Computed values

compound & system & functional & potential energy relative to the perfect crystal at 27.45 fs [eV] & potential energy relative to the perfect crystal at 40.28 fs [eV] & potential energy relative to the perfect crystal at 57.82 fs [eV] & potential energy relative to the perfect crystal at 89.27 fs [eV] & potential energy relative to the perfect crystal at 131.37 fs [eV] & potential energy relative to the perfect crystal at 194.53 fs [eV] \\
\hline
silicon nitride & primary knock-on nitrogen atom, β-Si$_3$N$_4$ type, PKA site: off 3-fold axes, CN = 3 (Si), cell: 182 atoms, 0 K, PKA direction: [0.1 -0.05 -0.05 1], angle to a PKA→neighbor bond vector = 38°, impact parameter b = 1.1 Å for Si at 1.4 Å along the recoil direction, E$_{PKA}$ = 20.6 eV, one trajectory & r2SCAN molecular dynamics & 15.41 & 17.85 & 17.01 & 16.22 & 14.75 & 14.33 \\